At the DFT (r2SCAN) level, a neutral Ca vacancy (V_Ca) in Ca2LaZn4Si4 [Immm, No. 71] (under calcium-rich conditions) shows a formation enthalpy of 3.0 eV.
At the r2SCAN+rVV10 with HSE06 band edges level, interstitial In in In3AsSe6 [P-1] (remark: further charges may be stable) shows a (+1/+3) thermodynamic transition level above the valence band edge of 0.64 eV and a (+1/+3) thermodynamic transition level below the conduction band edge of 0.77 eV.
At the hybrid DFT (HSE06) level, a Fe-for-Mg substitution (Fe_Mg) in ordered Mg0.2Cd0.8Te [I-4m2, No. 119] shows a (0/+1) thermodynamic transition level above the valence band edge of 0.01 eV and a (0/+1) thermodynamic transition level below the conduction band edge of 1.85 eV.
At the r2SCAN+rVV10 with HSE06 band edges level, a Cd vacancy (V_Cd) in ordered Cd0.5Zn0.5Te [R3m, No. 160] (defect formation energy minimized over growth conditions) (remark: further charges may be stable) shows a defect formation energy at mid-gap of 0.64 eV.
At the DFT (r2SCAN) level, a BiCu3S4(001) slab [I-42m, No. 121] (terminated by half a plane of Cu over 2 S) shows a tensile surface stress τ averaged over in-plane directions of -0.1 N/m.
At the r2SCAN with HSE06 band edges level, a Se vacancy (V_Se) in CaGa2Se4 [Fddd, No. 70] (32h position, fractional coordinates 0.0, 0.25, 0.66) (remark: further charges may be stable) shows a (0/+2) thermodynamic transition level above the valence band edge of 1.25 eV, a (0/+2) thermodynamic transition level below the conduction band edge of 1.79 eV, a (-1/0) thermodynamic transition level above the valence band edge of 2.28 eV, a (-1/0) thermodynamic transition level below the conduction band edge of 0.75 eV, a (-2/-1) thermodynamic transition level above the valence band edge of 2.45 eV and a (-2/-1) thermodynamic transition level below the conduction band edge of 0.59 eV.
At the r2SCAN+rVV10 with HSE06 band edges level, interstitial H (H_i) in K8At5Br3 [R-3m, No. 166] shows a no-phonon line energy for electron trapping by the defect in charge state +1 of 2.07 eV and a Franck-Condon shift dFC for capture of an electron by a center of charge +1 of 1.91 eV.
At the r2SCAN+U level, a MnSnF6(10-14) slab [R-3, No. 148] (terminated by F over F) shows a γ_surf of 0.7 J/m2.